{"formula": "calcite CCaO3", "sg": "R-3c, #167", "xc": "PBE", "average electron effective mass [m_0]": 1.97}
{"formula": "LiNa7S4", "sg": "P-43m, #215", "xc": "PBEsol", "average electron effective mass [m_0]": 0.29}
{"formula": "wurtzite AlN", "case": "-0.5% (10-10) biaxial strain", "xc": "PBEsol", "average electron effective mass [m_0]": 0.30}
{"formula": "B1 MgO", "case": "-3.6% (111) biaxial strain", "xc": "WC", "average electron effective mass [m_0]": 0.36}
{"formula": "InNaS2", "sg": "R-3m, #166", "xc": "PBEsol", "average electron effective mass [m_0]": 0.40}
{"formula": "GaN2Y", "sg": "P-4m2, #115", "case": "+1.5% (110) biaxial strain", "xc": "LAK", "average electron effective mass [m_0]": 0.24}
{"formula": "wurtzite TeZn", "sg": "P63mc, #186", "xc": "PBEsol+D3(BJ)+SOC", "average electron effective mass [m_0]": 0.08, "measured": "TeZn (F-43m): electron mass = 0.124 m_e"}
{"formula": "GeMgN2", "sg": "R-3m, #166", "xc": "rev-vdW-DF2", "average electron effective mass [m_0]": 0.39}
{"formula": "wurtzite CdS", "sg": "P63mc, #186", "xc": "LDA", "average electron effective mass [m_0]": 0.10, "measured": "electron mass = 0.2 m_e (300 K)"}
{"formula": "half-Heusler PdSnTi", "xc": "GLLB-SC", "average electron effective mass [m_0]": 0.70}
{"formula": "OZn", "sg": "F-43m, #216", "case": "-2% (001) biaxial strain", "xc": "r²SCAN", "average electron effective mass [m_0]": 0.18, "measured": "unstrained OZn (phase not stated): electron mass = 0.24 m_e (single crystal, bare mass, above LO phonon frequency, Faraday effect)"}
{"formula": "zinc-blende InP", "case": "under uniaxial strain of -2.4% in the [111] direction", "xc": "PBE+D3(BJ)", "average electron effective mass [m_0]": 0.05, "measured": "unstrained InP (F-43m): electron mass = 0.077 m_e (at Γ)"}
{"formula": "spinel In2S4Zn", "case": "with the lattice vectors of CdIn2S4", "xc": "LDA", "average electron effective mass [m_0]": 0.08}
{"formula": "cubic Li3Sb", "xc": "PBEsol+D3", "average electron effective mass [m_0]": 0.35}
{"formula": "N2Sr2Zn", "sg": "I4/mmm, #139", "case": "+2.25% (001) biaxial strain", "xc": "TASK", "average electron effective mass [m_0]": 0.58}
{"formula": "K4ZnAsP", "sg": "R3m", "xc": "PBEsol", "average electron effective mass [m_0]": 0.25}
{"formula": "AlGaSb2", "sg": "P-4m2, #115", "xc": "LDA", "average electron effective mass [m_0]": 0.11}
{"formula": "Na2O", "sg": "Fm-3m, #225", "xc": "PBEsol", "average electron effective mass [m_0]": 0.32}
{"formula": "BGaInP3", "sg": "Imm2, #44", "xc": "r²SCAN", "average electron effective mass [m_0]": 0.34}
{"formula": "B1 BaS", "case": "(001) biaxial strain, ε∥ = +1%, ε⊥ = 0", "xc": "PBE+D3(BJ)+SOC", "remark": "doubtful", "average electron effective mass [m_0]": 0.44}
{"formula": "CdZnS2", "sg": "P-4m2", "xc": "LDA", "average electron effective mass [m_0]": 0.14}
{"formula": "Se4SnZr", "sg": "I-4, #82", "xc": "PBEsol", "average electron effective mass [m_0]": 0.68}
{"formula": "CGe", "sg": "R-3m, #166", "case": "under uniaxial strain of +2.4% in the [0001] direction", "xc": "GFN1-xTB (tight binding)", "average electron effective mass [m_0]": 0.13}
{"formula": "stishovite (SiO2)", "sg": "P42/mnm", "xc": "AM05", "average electron effective mass [m_0]": 0.52, "measured": "SiO2 (amorphous): electron mass = 0.5 m_e (film, tunnelling effective mass, thermally grown thin oxide, Fowler-Nordheim tunnelling)"}